Computed values

At the hybrid DFT (HSE06) level, trigonal Mg2ZnAs2 (P3m1) (temperature: 300) shows a lattice thermal conductivity along c at 300 K by the Boltzmann equation in HSE06 of 1.23 W/(m K).
At the r2SCAN+rVV10 level, tetragonal MgCdBe2Se4 (I-42m) shows a lattice thermal conductivity along a at 300 K by the Boltzmann equation in r2SCAN of 10.09 W/(m K), a lattice thermal conductivity along b at 300 K by the Boltzmann equation in r2SCAN of 10.09 W/(m K), a lattice thermal conductivity along c at 300 K by the Boltzmann equation in r2SCAN of 7.30 W/(m K), a free path beyond which half of the heat is carried at 300 K by the Boltzmann equation in r2SCAN of 135.7 nm, a mean lattice thermal conductivity with one isotope of each element at 300 K by the Boltzmann equation in r2SCAN of 9.58 W/(m K) and a share of the heat-carrying phonons' scattering that is by four-phonon collisions at 300 K by the Boltzmann equation in r2SCAN of 9.0 %.